Computed values

We ran PBEsol on rescaled r2SCAN geometries on an unsupported Ø 1.52 nm nanowire with [111] axial orientation, made of Ir (Fm-3m) (85 atoms per unit cell, T = 300 K, transport along the wire axis) (remark: not checked against measurements) and found that its ballistic quantum conductance at ΔEF = -0.2 eV is 13.6 G₀, its ballistic quantum conductance at ΔEF = -0.1 eV is 12.7 G₀, its ballistic quantum conductance at ΔEF = +0.1 eV is 13.0 G₀ and its ballistic quantum conductance at ΔEF = +0.2 eV is 14.4 G₀. When a free-standing 0.61 nm diameter [111] nanowire of HfN (Fm-3m) (20 atoms per repeat, as Hf10N10, 300 K, current along the wire) is calculated with r²SCAN (remark: not checked against measurements; partly reconstructed from the ideal cut; magnetic here, unlike the bulk, perhaps spuriously; another spin state competes), the ballistic quantum conductance at ΔEF = -0.2 eV is 0.346 G₀, the ballistic quantum conductance at ΔEF = -0.1 eV is 0.0608 G₀, the ballistic quantum conductance at ΔEF = +0.1 eV is 0.122 G₀ and the ballistic quantum conductance at ΔEF = +0.2 eV is 0.828 G₀. When an unsupported Ø 1.19 nm nanowire with [0001] axial orientation, made of Ni2Al3 intermetallic (P-3m1) (periodic Al24Ni16 cell of 40 atoms, current parallel to the wire, at 300 K) is calculated with r²SCAN (remark: not checked against measurements), the ballistic conductance Gb is 9.03 G₀, the G_ballistic/A is 0.631 ×10¹⁵ S/m², the ratio of ballistic conductance per cross-sectional area to that of the bulk is 1.48 and the relative conductivity σ/σ_bulk (constant-τ approximation, same τ for both) is 0.885. We ran PBEsol on rescaled r2SCAN geometries on an unsupported Ø 1.05 nm nanowire with [110] axial orientation, made of PtAl2 intermetallic (Fm-3m) (periodic Al14Pt7 cell of 21 atoms, current parallel to the wire, at 300 K) (remark: not checked against measurements; partly reconstructed from the ideal cut) and found that its ballistic conductance Gb is 6.42 G₀, its G_ballistic/A is 0.578 ×10¹⁵ S/m², its ratio of ballistic conductance per cross-sectional area to that of the bulk is 0.650 and its relative conductivity σ/σ_bulk (constant-τ approximation, same τ for both) is 0.547. We ran RPBE on rescaled r2SCAN geometries on an unsupported Ø 1.51 nm nanowire with [001] axial orientation, made of TiSi2 (titanium silicide) (Cmcm) (periodic Ti15Si30 cell of 45 atoms, current parallel to the wire, at 300 K) (remark: not checked against measurements) and found that its ballistic quantum conductance at ΔEF = -0.2 eV is 7.06 G₀, its ballistic quantum conductance at ΔEF = -0.1 eV is 7.06 G₀, its ballistic quantum conductance at ΔEF = +0.1 eV is 7.23 G₀ and its ballistic quantum conductance at ΔEF = +0.2 eV is 9.67 G₀. When an unsupported Ø 1.51 nm nanowire with [001] axial orientation, made of NiSi (nickel silicide) (Pnma) (periodic Ni42Si42 cell of 84 atoms, current parallel to the wire, at 300 K) is calculated with PBEsol on rescaled r2SCAN geometries (remark: not checked against measurements; partly reconstructed from the ideal cut), the ballistic conductance Gb is 4.90 G₀, the G_ballistic/A is 0.213 ×10¹⁵ S/m², the ratio of ballistic conductance per cross-sectional area to that of the bulk is 0.416 and the relative conductivity σ/σ_bulk (constant-τ approximation, same τ for both) is 0.104. We ran RPBE on rescaled r2SCAN geometries on an unsupported Ø 0.92 nm nanowire with [100] axial orientation, made of HfSi2 (hafnium silicide) (Cmcm) (periodic Hf5Si10 cell of 15 atoms, current parallel to the wire, at 300 K) (remark: not checked against measurements; partly reconstructed from the ideal cut; its moments gain little, and may vanish with more k-points) and found that its ballistic conductance Gb is 2.81 G₀, its G_ballistic/A is 0.321 ×10¹⁵ S/m², its ratio of ballistic conductance per cross-sectional area to that of the bulk is 0.847, its relative conductivity σ/σ_bulk (constant-τ approximation, same τ for both) is 0.440 and its ratio of majority-spin to total ballistic conductance is 51 %. We ran PBEsol on rescaled r2SCAN geometries on a free-standing 0.59 nm diameter [100] nanowire of OsAl (Pm-3m) (6 atoms per repeat, as Al3Os3, 300 K, current along the wire) (remark: not checked against measurements; its moments gain little, and may vanish with more k-points) and found that its ballistic conductance Gb is 4.99 G₀, its G_ballistic/A is 1.44 ×10¹⁵ S/m², its ratio of ballistic conductance per cross-sectional area to that of the bulk is 1.14, its relative conductivity σ/σ_bulk (constant-τ approximation, same τ for both) is 0.637 and its ratio of majority-spin to total ballistic conductance is 41 %. We ran r²SCAN on an unsupported Ø 0.47 nm nanowire with [100] axial orientation, made of Al3Zr intermetallic (I4/mmm) (D0₂₃ structure, repeat unit Al3Zr (4 atoms), 300 K, transport along the nanowire axis) (remark: not checked against measurements; magnetic here, unlike the bulk, perhaps spuriously; functionals differ widely on its moments) and found that its ballistic quantum conductance at ΔEF = -0.2 eV is 1.10 G₀, its ballistic quantum conductance at ΔEF = -0.1 eV is 1.22 G₀, its ballistic quantum conductance at ΔEF = +0.1 eV is 0.874 G₀ and its ballistic quantum conductance at ΔEF = +0.2 eV is 1.35 G₀. We ran r²SCAN on an unsupported Ø 1.09 nm nanowire with [0001] axial orientation, made of Cu2Al3 intermetallic (P-3m1) (periodic Al19Cu13 cell of 32 atoms, current parallel to the wire, at 300 K) (remark: not checked against measurements) and found that its ballistic quantum conductance at ΔEF = -0.2 eV is 6.89 G₀, its ballistic quantum conductance at ΔEF = -0.1 eV is 6.76 G₀, its ballistic quantum conductance at ΔEF = +0.1 eV is 5.12 G₀ and its ballistic quantum conductance at ΔEF = +0.2 eV is 7.46 G₀. We ran RPBE on rescaled r2SCAN geometries on an unsupported Ø 0.98 nm nanowire with [2-1-10] axial orientation, made of Pd2Al3 intermetallic (P-3m1) (periodic Al12Pd8 cell of 20 atoms, current parallel to the wire, at 300 K) (remark: not checked against measurements) and found that its ballistic quantum conductance at ΔEF = -0.2 eV is 7.80 G₀, its ballistic quantum conductance at ΔEF = -0.1 eV is 8.08 G₀, its ballistic quantum conductance at ΔEF = +0.1 eV is 8.07 G₀ and its ballistic quantum conductance at ΔEF = +0.2 eV is 7.62 G₀. When an unsupported Ø 1.35 nm nanowire with [2-1-10] axial orientation, made of Al3Ir intermetallic (P6_3/mmc) (periodic Al30Ir10 cell of 40 atoms, current parallel to the wire, at 300 K) is calculated with PBEsol + non-self-consistent spin-orbit coupling on rescaled r2SCAN geometries (remark: not checked against measurements), the ballistic conductance Gb is 7.56 G₀, the G_ballistic/A is 0.409 ×10¹⁵ S/m², the ratio of ballistic conductance per cross-sectional area to that of the bulk is 1.53 and the relative conductivity σ/σ_bulk (constant-τ approximation, same τ for both) is 1.08. We ran PBEsol on rescaled r2SCAN geometries on an unsupported Ø 1.54 nm nanowire with [110] axial orientation, made of Nb (Im-3m) (48 atoms per unit cell, T = 300 K, transport along the wire axis) (remark: not checked against measurements; functionals differ widely on its moments; its moments gain little, and may vanish with more k-points) and found that its ballistic conductance Gb is 13.6 G₀, its G_ballistic/A is 0.576 ×10¹⁵ S/m², its ratio of ballistic conductance per cross-sectional area to that of the bulk is 0.301 and its relative conductivity σ/σ_bulk (constant-τ approximation, same τ for both) is 0.104. We ran GGA-PBEsol on an unsupported Ø 0.61 nm nanowire with [110] axial orientation, made of Ni (Fm-3m) (7 atoms per unit cell, T = 300 K, transport along the wire axis) (remark: not checked against measurements) and found that its ballistic quantum conductance at ΔEF = -0.2 eV is 7.14 G₀, its ballistic quantum conductance at ΔEF = -0.1 eV is 7.63 G₀, its ballistic quantum conductance at ΔEF = +0.1 eV is 8.40 G₀ and its ballistic quantum conductance at ΔEF = +0.2 eV is 6.81 G₀. When an unsupported Ø 0.45 nm nanowire with [100] axial orientation, made of ZrN (zirconium nitride) (Fm-3m) (periodic Zr3N3 cell of 6 atoms, current parallel to the wire, at 300 K) is calculated with RPBE on rescaled r2SCAN geometries (remark: not checked against measurements; run without spin, though it may be magnetic), the ballistic conductance Gb is 1.47 G₀, the G_ballistic/A is 0.715 ×10¹⁵ S/m², the ratio of ballistic conductance per cross-sectional area to that of the bulk is 0.694 and the relative conductivity σ/σ_bulk (constant-τ approximation, same τ for both) is 0.324. When an unsupported Ø 1.05 nm nanowire with [100] axial orientation, made of Al3Hf intermetallic (I4/mmm) (tI8 D0₂₂ lattice, 20 atoms per period, as Al15Hf5, at 300 K, current parallel to the wire) is calculated with PBEsol + non-self-consistent spin-orbit coupling on rescaled r2SCAN geometries (remark: not checked against measurements; partly reconstructed from the ideal cut), the ballistic quantum conductance at ΔEF = -0.2 eV is 5.80 G₀, the ballistic quantum conductance at ΔEF = -0.1 eV is 5.94 G₀, the ballistic quantum conductance at ΔEF = +0.1 eV is 6.11 G₀ and the ballistic quantum conductance at ΔEF = +0.2 eV is 6.11 G₀.